Computed values

RPBE gives Ti occupying an Al site at the coincidence-site-lattice Σ5 (310)[001] symmetric tilt boundary in θ-CuAl2 (one solute per 0.91 nm² of boundary area) (remark: not checked against measurements) a segregation energy at the most stable site, relative to a substitutional site in bulk CuAl2 (negative = favorable segregation) of -0.41 eV.